Computed values

K3Cu3Ta2Se8 (space group C2/c) was studied in r2SCAN+rVV10, where its mean electron mass equals 3.60 m_e.